Simulation summary

4-atom Rh cluster on the bare TaC(100) surface, lowest-energy structure found, unreacted with the surface | RPBE (remark: the same calculation in r2SCAN+rVV10 missed its lab check) | Eb/n relative to isolated adatoms (positive = attractive): 0.33 eV | energy to remove one atom from the cluster as an isolated adatom: 0.39 eV | E/atom above the bulk metal: 0.42 eV | cohesive energy per atom of the adsorbed cluster, including its bonding to the surface, vs. free atoms (positive = bound): 4.57 eV | fragmentation energy, N → 2 + 2 atoms, both fragments adsorbed: 0.43 eV
Rh cluster with 2 atoms on Pt(111), lowest-energy structure found, unreacted with the surface | RPBE (remark: the same calculation in r2SCAN+rVV10 missed its lab check) | Eb/n relative to isolated adatoms (positive = attractive): 0.26 eV | energy to remove one atom from the cluster as an isolated adatom: 0.53 eV | E/atom above the bulk metal: 1.12 eV | cohesive energy per atom of the adsorbed cluster, including its bonding to the surface, vs. free atoms (positive = bound): 3.86 eV
Ru_6 supported on hydroxylated α-Al₂O₃ (0001) with 15.3 bridging OH/nm², lowest-energy structure found, unreacted with the surface | HSE06+D3(BJ)//r2SCAN+rVV10 (remark: the same calculation in r2SCAN+rVV10 missed its lab check; rests on an intact structure that is metastable against reacting with the surface; the program warned about an electronic state) | Eb/n relative to isolated adatoms (positive = attractive): 2.15 eV
Ti_2 cluster on monolayer WS₂, lowest-energy structure found, unreacted with the surface | r2SCAN+rVV10 (remark: this method missed its lab check; rests on an intact structure that is metastable against reacting with the surface) | Eb/n relative to isolated adatoms (positive = attractive): 0.57 eV | energy to remove one atom from the cluster as an isolated adatom: 1.14 eV | E/atom above the bulk metal: 2.45 eV | cohesive energy per atom of the adsorbed cluster, including its bonding to the surface, vs. free atoms (positive = bound): 2.43 eV
4-atom Ta cluster on bare θ-TaN(0001), ending in Ta, lowest-energy structure found, unreacted with the surface | GGA-PBEsol (remark: the same calculation in r2SCAN+rVV10 missed its lab check) | Eb/n relative to isolated adatoms (positive = attractive): 0.83 eV | energy to remove one atom from the cluster as an isolated adatom: 1.10 eV | E/atom above the bulk metal: 0.75 eV | cohesive energy per atom of the adsorbed cluster, including its bonding to the surface, vs. free atoms (positive = bound): 8.18 eV | fragmentation energy, N → 2 + 2 atoms, both fragments adsorbed: 1.00 eV
4-atom Ag nucleus on a substrate-free MoS₂ monolayer with one S vacancy for every 16 top S sites, lowest-energy structure found, unreacted with the surface | GGA-PBEsol (remark: the same calculation in r2SCAN+rVV10 missed its lab check; each separated part has a vacancy of its own) | Eb/n relative to isolated adatoms (positive = attractive): -0.46 eV | energy to remove one atom from the cluster as an isolated adatom: -0.54 eV | fragmentation energy, N → 2 + 2 atoms, both fragments adsorbed: 0.88 eV
Ta_6 cluster on monolayer WSe₂, lowest-energy structure found, unreacted with the surface | r2SCAN+rVV10 (remark: this method missed its lab check; rests on an intact structure that is metastable against reacting with the surface) | Eb/n relative to isolated adatoms (positive = attractive): 3.39 eV | fragmentation energy, N → 4 + 2 atoms, both fragments adsorbed: 6.78 eV
Ag_3 cluster on the clean m-HfO₂(1̄11) surface, lowest-energy structure found, unreacted with the surface | rev-vdW-DF2 (remark: the same calculation in r2SCAN+rVV10 missed its lab check) | Eb/n relative to isolated adatoms (positive = attractive): 0.82 eV | energy to remove one atom from the cluster as an isolated adatom: 0.66 eV | E/atom above the bulk metal: 1.26 eV | cohesive energy per atom of the adsorbed cluster, including its bonding to the surface, vs. free atoms (positive = bound): 1.51 eV
a 4-atom Ti cluster on bare WC(0001), ending in W, lowest form found, unreacted with the surface | RPBE (remark: the same calculation in r2SCAN+rVV10 missed its lab check) | Eb/n relative to isolated adatoms (positive = attractive): 0.34 eV | energy to remove one atom from the cluster as an isolated adatom: 0.40 eV | E/atom above the bulk metal: 0.20 eV | cohesive energy per atom of the adsorbed cluster, including its bonding to the surface, vs. free atoms (positive = bound): 4.61 eV | fragmentation energy, N → 2 + 2 atoms, both fragments adsorbed: 1.00 eV
cluster of 4 Au atoms on Ru(0001) precovered with 0.25 ML of O at hcp sites in a (2×2) pattern, lowest-energy structure found, unreacted with the surface | r2SCAN+rVV10 (remark: this method missed its lab check; a larger cell may hold a lower, longer shape; the slab's magnetism may be an artefact) | Eb/n relative to isolated adatoms (positive = attractive): 0.19 eV | energy to remove one atom from the cluster as an isolated adatom: 0.33 eV | E/atom above the bulk metal: 0.41 eV | cohesive energy per atom of the adsorbed cluster, including its bonding to the surface, vs. free atoms (positive = bound): 3.41 eV | fragmentation energy, N → 2 + 2 atoms, both fragments adsorbed: 0.49 eV
2-atom Ti cluster on clean Si(100), p(2×2) asymmetric-dimer reconstruction, lowest-energy structure found, unreacted with the surface | rev-vdW-DF2 (remark: the same calculation in r2SCAN+rVV10 missed its lab check; may include a change of the surface itself; an atom lies within the surface; rests on an intact structure that is metastable against reacting with the surface; the flat form isn't level) | Eb/n relative to isolated adatoms (positive = attractive): -0.50 eV | energy to remove one atom from the cluster as an isolated adatom: -1.00 eV | E/atom above the bulk metal: 0.47 eV | cohesive energy per atom of the adsorbed cluster, including its bonding to the surface, vs. free atoms (positive = bound): 4.91 eV
3-atom Rh cluster on TiN(111), with a full layer of O in the places of the next N, and H on one O in three, lowest-energy structure found, unreacted with the surface | r2SCAN+rVV10 (remark: this method missed its lab check; rests on an intact structure that is metastable against reacting with the surface; an idealized termination) | Eb/n relative to isolated adatoms (positive = attractive): 0.91 eV | energy to remove one atom from the cluster as an isolated adatom: 1.88 eV | E/atom above the bulk metal: 3.12 eV | cohesive energy per atom of the adsorbed cluster, including its bonding to the surface, vs. free atoms (positive = bound): 2.67 eV
a 6-atom Mo cluster on Cu(100), lowest form found, unreacted with the surface | RPBE (remark: the same calculation in r2SCAN+rVV10 missed its lab check) | Eb/n relative to isolated adatoms (positive = attractive): 1.93 eV | E/atom above the bulk metal: 1.55 eV | cohesive energy per atom of the adsorbed cluster, including its bonding to the surface, vs. free atoms (positive = bound): 4.10 eV | fragmentation energy, N → 4 + 2 atoms, both fragments adsorbed: 1.51 eV | fragmentation energy, N → 3 + 3 atoms, both fragments adsorbed: 2.41 eV
Mn cluster with 3 atoms on W(110), lowest-energy structure found, unreacted with the surface | r2SCAN+rVV10 (remark: this method missed its lab check; its magnetic state differs between methods) | Eb/n relative to isolated adatoms (positive = attractive): 0.15 eV | energy to remove one atom from the cluster as an isolated adatom: 0.29 eV | cohesive energy per atom of the adsorbed cluster, including its bonding to the surface, vs. free atoms (positive = bound): 3.66 eV
Ni cluster with 3 atoms on Ag(111), lowest-energy structure found, unreacted with the surface | r2SCAN+rVV10 (remark: this method missed its lab check) | Eb/n relative to isolated adatoms (positive = attractive): 0.61 eV | energy to remove one atom from the cluster as an isolated adatom: 1.28 eV | E/atom above the bulk metal: 1.63 eV | cohesive energy per atom of the adsorbed cluster, including its bonding to the surface, vs. free atoms (positive = bound): 3.22 eV
a 3-atom Cu cluster on α-cristobalite SiO2(101) with 4.9 NH2 per nm², lowest form found, unreacted with the surface | rev-vdW-DF2 (remark: the same calculation in r2SCAN+rVV10 missed its lab check; may include a change of the surface itself; the surface is metastable, as it has a lower form) | Eb/n relative to isolated adatoms (positive = attractive): 1.08 eV | energy to remove one atom from the cluster as an isolated adatom: 1.18 eV | E/atom above the bulk metal: 1.74 eV | cohesive energy per atom of the adsorbed cluster, including its bonding to the surface, vs. free atoms (positive = bound): 1.86 eV
cluster of 2 Cu atoms on a 1L h-BN sheet, lowest-energy structure found, unreacted with the surface | rev-vdW-DF2 (remark: the same calculation in r2SCAN+rVV10 missed its lab check) | Eb/n relative to isolated adatoms (positive = attractive): 1.15 eV | energy to remove one atom from the cluster as an isolated adatom: 2.31 eV | E/atom above the bulk metal: 2.09 eV | cohesive energy per atom of the adsorbed cluster, including its bonding to the surface, vs. free atoms (positive = bound): 1.51 eV
5-atom Ti cluster on the bare ZrN(100) surface, lowest-energy structure found, unreacted with the surface | RPBE (remark: the same calculation in r2SCAN+rVV10 missed its lab check) | Eb/n relative to isolated adatoms (positive = attractive): 1.02 eV | E/atom above the bulk metal: 0.93 eV | cohesive energy per atom of the adsorbed cluster, including its bonding to the surface, vs. free atoms (positive = bound): 3.89 eV | fragmentation energy, N → 3 + 2 atoms, both fragments adsorbed: 1.86 eV
a 6-atom Ni cluster on bare GaN(10-10), lowest form found, unreacted with the surface | GGA-PBEsol (remark: the same calculation in r2SCAN+rVV10 missed its lab check; the program warned about an electronic state; the flat form isn't level) | Eb/n relative to isolated adatoms (positive = attractive): 0.99 eV | energy to remove one atom from the cluster as an isolated adatom: 1.45 eV | E/atom above the bulk metal: 1.20 eV | cohesive energy per atom of the adsorbed cluster, including its bonding to the surface, vs. free atoms (positive = bound): 4.26 eV | fragmentation energy, N → 4 + 2 atoms, both fragments adsorbed: 1.54 eV | fragmentation energy, N → 3 + 3 atoms, both fragments adsorbed: 1.47 eV
Cu_4 adsorbed on the (2×1) O/Mo(110) surface with 0.50 ML O in triply coordinated sites, lowest-energy structure found, unreacted with the surface | GGA-PBEsol (remark: the same calculation in r2SCAN+rVV10 missed its lab check; a larger cell may hold a lower, longer shape) | Eb/n relative to isolated adatoms (positive = attractive): 0.25 eV | energy to remove one atom from the cluster as an isolated adatom: 0.18 eV | E/atom above the bulk metal: 0.81 eV | cohesive energy per atom of the adsorbed cluster, including its bonding to the surface, vs. free atoms (positive = bound): 3.26 eV
a 6-atom Rh cluster on monolayer MoSe2, lowest form found, unreacted with the surface | GGA-PBEsol (remark: the same calculation in r2SCAN+rVV10 missed its lab check) | Eb/n relative to isolated adatoms (positive = attractive): 0.98 eV | energy to remove one atom from the cluster as an isolated adatom: 1.61 eV | E/atom above the bulk metal: 2.16 eV | cohesive energy per atom of the adsorbed cluster, including its bonding to the surface, vs. free atoms (positive = bound): 4.52 eV
Ag cluster with 6 atoms on Ir(111), lowest-energy structure found, unreacted with the surface | r2SCAN+rVV10 (remark: this method missed its lab check) | Eb/n relative to isolated adatoms (positive = attractive): 0.18 eV | energy to remove one atom from the cluster as an isolated adatom: 0.27 eV | E/atom above the bulk metal: 0.03 eV | cohesive energy per atom of the adsorbed cluster, including its bonding to the surface, vs. free atoms (positive = bound): 3.14 eV | fragmentation energy, N → 4 + 2 atoms, both fragments adsorbed: 0.44 eV | fragmentation energy, N → 3 + 3 atoms, both fragments adsorbed: 0.39 eV
Ni cluster with 2 atoms on Rh(111), lowest-energy structure found, unreacted with the surface | RPBE (remark: the same calculation in r2SCAN+rVV10 missed its lab check) | Eb/n relative to isolated adatoms (positive = attractive): 0.14 eV | energy to remove one atom from the cluster as an isolated adatom: 0.29 eV | E/atom above the bulk metal: 0.79 eV | cohesive energy per atom of the adsorbed cluster, including its bonding to the surface, vs. free atoms (positive = bound): 3.34 eV
supported cluster of 6 cobalt atoms on bare β-Si₃N₄(0001), lowest-energy structure found, unreacted with the surface | r2SCAN+rVV10 (remark: this method missed its lab check; the surface is metastable, as it has a lower form) | Eb/n relative to isolated adatoms (positive = attractive): -0.14 eV | cohesive energy per atom of the adsorbed cluster, including its bonding to the surface, vs. free atoms (positive = bound): 4.46 eV | fragmentation energy, N → 4 + 2 atoms, both fragments adsorbed: -0.31 eV | fragmentation energy, N → 3 + 3 atoms, both fragments adsorbed: -0.54 eV
3-atom Ti cluster on bare NiSi(010), in the setting Pnma, whose b is the shortest axis, putative global minimum, including any reaction with the surface | r2SCAN+rVV10 (remark: this method missed its lab check; may include a change of the surface itself; it reacts with the surface, and a lower structure may well be missing; the thin slab distorts; the surface is metastable, as it has a lower form) | Eb/n relative to isolated adatoms (positive = attractive): 0.36 eV | E/atom above the bulk metal: -1.00 eV | cohesive energy per atom of the adsorbed cluster, including its bonding to the surface, vs. free atoms (positive = bound): 5.88 eV
a 4-atom Ag cluster on Co(0001), lowest form found, unreacted with the surface | RPBE (remark: the same calculation in r2SCAN+rVV10 missed its lab check) | Eb/n relative to isolated adatoms (positive = attractive): 0.05 eV | energy to remove one atom from the cluster as an isolated adatom: 0.11 eV | E/atom above the bulk metal: 0.01 eV | cohesive energy per atom of the adsorbed cluster, including its bonding to the surface, vs. free atoms (positive = bound): 2.01 eV | fragmentation energy, N → 2 + 2 atoms, both fragments adsorbed: 0.12 eV
supported cluster of 2 nickel atoms on bare β-Mo₂N(001), lowest-energy structure found, unreacted with the surface | GGA-PBEsol (remark: the same calculation in r2SCAN+rVV10 missed its lab check) | Eb/n relative to isolated adatoms (positive = attractive): -0.13 eV | energy to remove one atom from the cluster as an isolated adatom: -0.27 eV | E/atom above the bulk metal: 0.73 eV | cohesive energy per atom of the adsorbed cluster, including its bonding to the surface, vs. free atoms (positive = bound): 4.73 eV
4-atom magnesium nucleus on the graphene surface, lowest-energy structure found, unreacted with the surface | GGA-PBEsol (remark: the same calculation in r2SCAN+rVV10 missed its lab check; a larger cell may hold a lower, longer shape) | Eb/n relative to isolated adatoms (positive = attractive): 0.43 eV | energy to remove one atom from the cluster as an isolated adatom: 1.07 eV | E/atom above the bulk metal: 1.22 eV | cohesive energy per atom of the adsorbed cluster, including its bonding to the surface, vs. free atoms (positive = bound): 0.49 eV | fragmentation energy, N → 2 + 2 atoms, both fragments adsorbed: 1.39 eV
supported Ta_2 cluster on 1L PtSe₂ (1T polytype), putative global minimum, including any reaction with the surface | r2SCAN+rVV10 (remark: this method missed its lab check; an atom lies within the surface; it reacts with the surface, and a lower structure may well be missing) | Eb/n relative to isolated adatoms (positive = attractive): 0.53 eV | E/atom above the bulk metal: 0.34 eV | cohesive energy per atom of the adsorbed cluster, including its bonding to the surface, vs. free atoms (positive = bound): 7.97 eV
Ti ad-cluster of 2 atoms on Ti(0001), lowest-energy structure found, unreacted with the surface | RPBE (remark: the same calculation in r2SCAN+rVV10 missed its lab check; the slab's magnetism may be an artefact) | Eb/n relative to isolated adatoms (positive = attractive): 0.13 eV | energy to remove one atom from the cluster as an isolated adatom: 0.26 eV | E/atom above the bulk metal: 0.58 eV | cohesive energy per atom of the adsorbed cluster, including its bonding to the surface, vs. free atoms (positive = bound): 4.24 eV